formula & space group & case & method & result & lab value \\
\hline
WN & P6$_{3}$mc & uniaxial strain ∥ [0001]: +2% & DFT (PBEsol) & mean transverse strain -0.630 % & - \\
La$_{7}$Ni$_{3}$ & P6$_{3}$mc & - & DFT (PBE) & density of states within about 0.4 eV of the Fermi level 1.181 states/eV per atom & - \\
NaLi$_{2}$CuTiSe$_{4}$ & P$\bar{4}$2m & -3% biaxial strain parallel to (001) & HSE06 hybrid DFT & calculated smallest direct gap 2.949 eV & - \\
ordered In$_{0.8}$Ga$_{0.2}$P & Imm2 & uniaxial strain ∥ [001]: -1.2% & DFT-LDA & calculated smallest direct gap 0.681 eV & unstrained In0.8Ga0.2P (alloy, F-43m): band gap 1.54 eV (single crystal, 300 K, direct, absorption) \\
ordered W$_{0.5}$Mo$_{0.5}$Te$_{2}$ & P$\bar{6}$m2 & under an applied pressure of 4 GPa & rev-vdW-DF2 & change in volume -7.593 % & - \\
GaS & - & 2D form & MS2 & formation energy -0.69 eV/atom & - \\
In$_{7}$P$_{2}$As$_{5}$ & R3m & - & GFN1-xTB (tight binding) & volume 27.6 Å³/atom & - \\
Na$_{4}$TiCrO$_{6}$ & C2/c & - & PBE+U & lattice constant a 5.326 Å; lattice constant b 9.301 Å; lattice constant c 11.04 Å; β of the conventional cell 100.1 ° & - \\
ZrTi$_{2}$PtSi$_{4}$ & Pm & - & PET-OMat-S (machine-learned potential) & bulk modulus 137 GPa & - \\
Ge$_{2}$SiN$_{4}$ & Cc & - & optB86b-vdW & calculated band gap 2.50 eV & - \\
KCsClI & P4/mmm & under an applied pressure of 0.5 GPa & GLLB-SC & electron effective mass 0.50 m_e & - \\
Ti$_{3}$MoCo$_{2}$ & Fmm2 & - & SevenNet-0 (machine-learned potential) & lowest optical phonon at the zone centre (negative if imaginary) 73.87 cm⁻¹ & - \\